Computed values

HSE06 hybrid DFT gives C_O–Ba_Hf in m-hafnium(IV) oxide (charge +1, spin 1/2, on the O site with 3 Hf at a mean 2.08 Å, about C1 symmetry, nucleus: Hf with 7 O at 2.01 to 2.25 Å, 3.15 Å from the atom with the most spin) (remark: this charge is never the stable one) a Voronoi spin population of the atom of 0.014 electrons, a net s-electron spin within the atom's projector augmented-wave sphere of 0.001 electrons, a spin-up minus spin-down p occupation in the atom's PAW sphere of 0.001 electrons and a d-orbital spin population in the atom's PAW sphere of 0.012 electrons.

HSE06 hybrid DFT gives the complex formed by a carbon-site vacancy and silicon-site vanadium in 4H-carborundum [P63mc, no. 186] (4H polytype, charge -2, spin 1/2, on the hexagonal site of C and the quasi-cubic site of Si, about Cs symmetry, nucleus: Si with 3 C at 1.92 to 1.96 Å and 1 V at 2.58 Å, 2.58 Å from the atom with the most spin, mean of 2 alike) a Voronoi spin population of the atom of -0.048 electrons, a net s-electron spin within the atom's projector augmented-wave sphere of -0.011 electrons and a spin-up minus spin-down p occupation in the atom's PAW sphere of -0.019 electrons.

DD-PBE0 on HSE06 geometries gives the point defect Hg_Sn in cassiterite (tin(IV) oxide) (charge 0, spin 1, about D2h symmetry, nucleus: Sn with 6 O at 2.04 to 2.07 Å, 3.75 Å from the atom with the most spin, mean of 4 alike) a Voronoi spin population of the atom of 0.000 electrons.

HSE06 hybrid DFT predicts that interstitial Cu in diamond cubic Si [Fd-3m] (charge 0, spin 1/2, about Td symmetry, nucleus: Si with 4 Si at 2.36 Å, 4.69 Å from the atom with the most spin, mean of 4 alike) (remark: probably depends on the cell's size) has a Voronoi spin population of the atom of 0.004 electrons and a net s-electron spin within the atom's projector augmented-wave sphere of 0.003 electrons.

DD-PBE0 on HSE06 geometries gives Ca on Zr's site next to a vacancy of O in monoclinic ZrO2 [P21/c] (charge -1, spin 1/2, on the O site with 3 Zr at a mean 2.09 Å, about C1 symmetry, nucleus: Zr with 6 O at 2.04 to 2.26 Å, with the most spin) a Voronoi spin population of the atom of 0.337 electrons.

DD-PBE0 on HSE06 geometries predicts that Y_Zr–Ga_Hf in ordered Hf0.5Zr0.5O2 [Pc, no. 7] (polar orthorhombic phase, Hf and Zr in alternate (001) planes, charge -1, spin 1/2, about C1 symmetry, nucleus: Y with 8 O at 2.13 to 3.05 Å, part of the defect, 2.42 Å from the atom with the most spin) (remark: this charge is never the stable one) has a Voronoi spin population of the atom of -0.003 electrons.

HSE06 hybrid DFT predicts that Ni on Hf's site in HfSiO4 [I41/amd] (charge -2, spin 1, about C2v symmetry, nucleus: Hf with 8 O at 2.06 to 2.31 Å, 3.43 Å from the atom with the most spin, mean of 2 alike) has a Voronoi spin population of the atom of 0.001 electrons and a d-orbital spin population in the atom's PAW sphere of 0.001 electrons.